formula, case, method, remark, result
Ge dangling bond with three Ge back-bonds in the near-interface region of Ge(110) covered by GeO₂, "0.8 Å into the Ge from interface 2, total charge 0, reaction: Ge• + H2 → Ge-H + H", HSE06 + transition-state theory with a kT/h prefactor, "one path at one site in one model; the released atom ends up bonded, not free; not checked against measurements", "log10 of the ZPE-corrected forward rate constant in s⁻¹ at 125 °C -1.5; log10 of the ZPE-corrected forward rate constant in s⁻¹ at 400 °C 4.6; log10 of the backward rate constant in s⁻¹, including ZPE correction, at 125 °C 4.1; log10 of the backward rate constant in s⁻¹, including ZPE correction, at 400 °C 7.9"
oxygen vacancy near the interface between amorphous Al₂O₃ and SnO(001), "2.7 Å into the SnO from interface 1, total charge 0, reaction: the O vacancy + H2 → 2 H on its cations", RPBE + transition-state theory with a kT/h prefactor, one path at one site in one model; not checked against measurements, "log10 of the ZPE-corrected forward rate constant in s⁻¹ at 125 °C 0.8; log10 of the ZPE-corrected forward rate constant in s⁻¹ at 400 °C 6.0; log10 of the backward rate constant in s⁻¹, including ZPE correction, at 125 °C 3.1; log10 of the backward rate constant in s⁻¹, including ZPE correction, at 400 °C 7.4"
an N vacancy near the interface of SiO2 on the polar faces of GaN, "0.7 Å into the GaN from interface 2, the N face, (000-1), of GaN against SiO2, total charge +2, reaction: H in the N vacancy → the vacancy + H on a nearby anion", HISS + transition-state theory with a kT/h prefactor, one path at one site in one model; may include a change elsewhere in the stack; not checked against measurements, "log10 of the ZPE-corrected forward rate constant in s⁻¹ at 125 °C -6.8; log10 of the ZPE-corrected forward rate constant in s⁻¹ at 400 °C 1.5; log10 of the backward rate constant in s⁻¹, including ZPE correction, at 125 °C -11.8; log10 of the backward rate constant in s⁻¹, including ZPE correction, at 400 °C -1.4"
an O vacancy near the interface of amorphous HfO2 on amorphous SiO2, "0.3 Å into the amorphous SiO2 from interface 2, total charge +1, reaction: H in the O vacancy → the vacancy + H on a nearby anion", HSE06 + transition-state theory with a kT/h prefactor, one path at one site in one model; not checked against measurements, log10 of the ZPE-corrected forward rate constant in s⁻¹ at 125 °C -15.8; log10 of the ZPE-corrected forward rate constant in s⁻¹ at 400 °C -3.8